DFT results

At the SevenNet-0 (machine-learned potential) level, CaRh<sub>2</sub>TlSn (#107) (under 5 GPa pressure) (remark: doubtful: it relaxed to a cell whose proportions differ from the given one's by over 8%; without LO-TO splitting) shows a highest zone-center phonon of 230 cm⁻¹.

According to r2SCAN+D3(BJ), ZrTe2 (P63mc) (remark: without LO-TO splitting) has a highest zone-center phonon of 223 cm⁻¹.